DFT results

Crystal  System  Functional  Remark  Nuclear quadrupole coupling constant C_Q of ¹⁷O [MHz]
a-InGaZnO4 cooled at a rate of 270 × 10¹² K/s  O atom (bonded to 1 In, 1 Ga and 1 Zn; 3.59 Å from the defect) at an O vacancy holding one H (charge -1; as H on metal; the missing O was bonded to 1 In, 1 Ga and 2 Zn; nearest metals Ga at 1.9 Å, Zn at 2.4 Å, Zn at 2.5 Å, In at 2.9 Å and Ga at 3.4 Å)  HSE06 on r2SCAN geometries  such values missed their lab check; a learned potential made the glass; it may ionize in a larger cell; metals trap two of the electrons, and in HSE06 such forms are almost never as stable as charge +1  -4.82